Simulation summary

aqueous-phase Hf–O bond scission by HF + H3O⁺ in the HfO2 model cluster Hf(OH)3-OHf(OH)3, 3 further explicit waters, etchant at 1 mol/L, its parts already together, a path on which the metal first binds the new group; ωB97M-V/C-PCM//B3LYP-D4 (remark: this method missed its lab check; the metal has fewer neighbors than in many solids, so may react far more easily than its film; the metal may hold too few waters; ωB97M-V's barriers on metals are below measured ones; forms with a further bridge, which can be much lower, were left out); Gibbs energy barrier at 25 °C (largest rise from the reactants or any minimum reached first) 84.9 kJ/mol; log10 of the Eyring rate per bond in s⁻¹ (25 °C, 1 mol/L of preassociated etchant) -2.1